{"formula": "triclinic TlPuSn2Cl8", "sg": "P-1, triclinic", "xc": "r2SCAN+U", "field gradient Vzz (Tl) [×10²¹ V/m²]": -7.80, "field gradient's asymmetry (Tl)": 0.52, "field gradient Vzz (Sn) [×10²¹ V/m²]": -15.2, "field gradient's asymmetry (Sn)": 0.26}
{"formula": "AgIrCl2F4", "sg": "C2/m", "xc": "HSE06", "sizes of the largest moments within atomic spheres (Ir) [μB]": 0.89, "sizes of the largest moments within atomic spheres (F) [μB]": 0.10, "sizes of the largest moments within atomic spheres (Cl) [μB]": 0.10}
{"formula": "monoclinic CaYAgTe3", "sg": "C2/m, monoclinic", "xc": "r2SCAN+rVV10", "hole mass (along b) [m_e]": 0.15, "hole mass (at 3° from c) [m_e]": 0.87, "hole mass (at 3° from the normal to the bc plane) [m_e]": 2.3}
{"formula": "V3Cr3Ge2", "sg": "R32", "xc": "r²SCAN", "hydrostatic bulk modulus [GPa]": 110}